Simulation summary

Within r2SCAN on r2SCAN+rVV10 geometries, a Cl atom (bonded to Mo, and to La of the surface; accepting 2 H bonds from O) of intact adsorbed MoO2Cl2 on hydroxylated hexagonal La2O3(0001), with 10.0 OH per nm² (coverage 0.83 per nm²) (remark: one of several forms of this termination; the surface is metastable, as it has a lower form; partly dissociated, with a bond stretched by over 18%; a bond of the surface opens) is found to have a Cl Bader charge (ground state) of -0.72 e.

Within rev-vdW-DF2, an ordered monolayer of the thiol C12H26S (R-SH → RS* + H*, R = dodecyl, H* on a surface anion) on bare RuO2(110) (5.1 molecules per nm², 2 per cell) (remark: not checked against measurements; r2SCAN+rVV10's magnetism here may be an artefact; a packing that reacted further is lower, so the layer may not last; without spin, though the layer may be magnetic) is found to have a reaction energy per molecule relative to the uncoated surface and gas-phase molecules (negative = favorable) of -2.70 eV and a SAM formation energy per area vs the unfunctionalized surface and gas-phase precursor (favorable when negative) of -13.8 eV/nm².

Within HSE06-D3(BJ)//r2SCAN+rVV10, the reaction Si-H* + LaCp3 → Si-La(C5H5)2* + CpH (ligand exchange on a hydrogen-ended surface) on Si(100)-(2×1), with one H on each dimer atom (1.18 nm² cell) (remark: its k-points omit Γ, so the gap may be too wide) is found to have an energy of the slab's lowest unoccupied state relative to the vacuum level after reaction and removal of any gas-phase product of -2.71 eV.

the reaction Ni(PF3)4* → Ni(PF3)3* + PF3* on Ni/Si-terminated NiSi(111) precovered with 3.9 I per nm² (simulation cell of 1.54 nm² in the surface plane) was studied in rev-vdW-DF2, where its dTS(Ni-P), breaking bond equals 3.17 Å, its transition-state imaginary-mode wavenumber with immobile slab atoms, sign dropped equals 82 cm⁻¹, its Bader charge on the adsorbate in the transition state (net) equals -0.16 e and its ΔZPE‡ (forward) equals -0.06 eV.

Within r2SCAN on r2SCAN+rVV10 geometries, intact adsorbed H2S on distorted cubic TaN(100) without adsorbates (adsorbed at a surface density of 0.65 × 10¹⁴ per cm²) (remark: the thin slab distorts; the surface is metastable, as it has a lower form; at best metastable, as a reacted form is lower) is found to have an electron work function (EWF) with adsorbate of 3.02 eV.

A freestanding 0.45 nm thick membrane with (100) surface orientation, made of hafnium nitride (HfN) [Fm-3m] (2-layer slab) was studied in PBEsol + non-self-consistent spin-orbit coupling on rescaled r2SCAN geometries, where its N(EF) equals 0.492 states/(eV atom).

Zn substituting for Hf near the a-HfO2/a-InGaZn4O7 interface (at a depth of 1.0 Å in amorphous HfO2 from interface 2, 7-fold coordinated by O) was studied in TASK (remark: one site in one model; a metastable level in HSE06; not converged with the cell's size; the same calculation in HSE06 missed its lab check), where its (-1/-2) charge transition level above the a-InGaZn4O7 VBM equals 0.51 eV.

A C atom (in C2H5O; bonded to 2 H, O and C) of reacted Si(OEt)4 (split into C6H15O3Si (on Hf and O) and C2H5O (on Hf)) on bare (001) surface of monoclinic HfO2 (adsorbed at a surface density of 0.95 × 10¹⁴ per cm²) was studied in r2SCAN ΔSCF on r2SCAN+rVV10 geometries (remark: its lab check passed, but had no case like this; the surface is metastable, as it has a lower form; other products may be lower), where its C 1s core-level binding energy (CLBE, from the surface's pre-adsorption vacuum level, aligned to one measured peak) equals 291.80 eV.

The reaction N-SiH2(NHtBu)* + H → N-SiH(NHtBu)* + H2 (hydrogen abstraction by a radical; following N-H* + SiH2(NHtBu)2 → N-SiH2(NHtBu)* + tBuNH2; the grafted Si is bonded to one NH of the surface) on β-Si3N4(0001) terminated with 6.0 NH2 and 6.0 NH groups per nm² (periodic cell with a 1.50 nm² cross section) was studied in HSE06-D3(BJ)//r2SCAN+rVV10 with a ωB97M-V cluster correction (remark: not checked against measurements), where its forward barrier from the adsorbed state equals 0.08 eV, its TS energy relative to isolated reactants equals 0.04 eV, its Ea,rev (from adsorbed products) equals 0.54 eV and its effective barrier with desorption included (largest climb from any state to a later one along the reaction path) equals 0.08 eV.

The Be_Ga–V_N pair in gallium nitride (GaN) (Cs-symmetric defect, net charge +2) was studied in r2SCAN, where its ⟨d(Be–N)⟩ over 3 N neighbors of the defect Be equals 1.697 Å and its total spin magnetic moment equals 0 μ_B.

the formation of SiH3N(CH2)(CH3) and NH3 from SiH3N(CH3)2 and NH2 via gas-phase abstraction was studied in ωB97M-V//ωB97X-D3(BJ) (remark: this method missed its lab check on activation energies), where its 298 K activation enthalpy for the doublet channel measured from the separated-reactant asymptote equals 16.2 kJ/mol.

VAl3 [I4/mmm] (D022 structure, in shear on (001) along [010], other stresses relaxed) was studied in r2SCAN (remark: past the first instability in r2SCAN), where its relative volume change at 24.5% shear strain equals 5.0 %, its relative volume change at 26.8% shear strain equals 5.6 %, its relative volume change at 28% shear strain equals 6.0 % and its relative volume change at 29.8% shear strain equals 6.4 %.

Within rev-vdW-DF2, CH3Cl(ads) → CH3(ads) + Cl(ads) on the Rh(100) surface (remark: not checked against measurements) is found to have a ΔE_rxn (species adsorbed separately) of -1.50 eV.

Within rev-vdW-DF2, atomic Cl on the Si/Ti-terminated C54-TiSi2(131) surface (a < b < c setting, Cl coverage 1.4 nm⁻², lowest-energy site) is found to have a max. host atom displacement of 0.17 Å and a strain energy in the host matrix of 0.12 eV.

Within LAK on r2SCAN geometries, an O atom (bonded to 2 In and 1 Ga at 1.87 to 2.03 Å) in amorphous oxide with a metal composition of In:Ga:Zn = 3:1:1 (defect-free quenched configuration #7) (remark: such values missed their lab check; a learned potential made the glass) is found to have a nuclear quadrupole coupling constant C_Q of ¹⁷O of 4.86 MHz.

interstitial O near the interfaces of the HfO2/SiO2 stack on Si(001) (0.6 Å into the Si from interface 1, the upper (001) face of Si against SiO2, bonded to 2 Si at charge 0, Fermi level at the VBM of Si, against O2 molecules) was studied in r2SCAN (remark: one site in one model; the defect moves or rebonds away from this site; not converged with the cell's size; not checked against measurements), where its formation energy, charge state 0 equals -4.58 eV.